{"formula": "famatinite-type Cu₃AsSe₄", "xc": "r2SCAN+SOC", "near-Fermi-level density of states (DOS, window half-width ≈ 0.4 eV) [states/eV per atom]": 0.344}
{"formula": "Ti2W7", "sg": "P-3m1", "case": "Ta substituting for W (next to 4 Ti and 10 W), 1 in 28", "xc": "OFR2", "near-Fermi-level density of states (DOS, window half-width ≈ 0.4 eV) [states/eV per atom]": 0.750}
{"formula": "LaVNiP2", "sg": "I-4m2", "case": "neutral Ni-on-V antisite, 25-atom cell", "xc": "hybrid DFT (HSE06)", "near-Fermi-level density of states (DOS, window half-width ≈ 0.4 eV) [states/eV per atom]": 0.315, "DOS spin polarization near E_F [%]": 32.26, "total spin moment m_s of the cell [Bohr magnetons]": 5.825, "maximum site-projected spin moment [Bohr magnetons]": 1.571}
{"formula": "trigonal Sc₃Ru₂Pt", "sg": "P3̄m1", "case": "Pt-site Al, 1/6 substitution", "xc": "HISS", "near-Fermi-level density of states (DOS, window half-width ≈ 0.4 eV) [states/eV per atom]": 0.319}